Computed values

formula; space group; case; functional; remark; electron affinity χ [eV]
Mo2Te3S; Cm; sheet, 2 layers; HSE06@PBE; doubtful; 3.3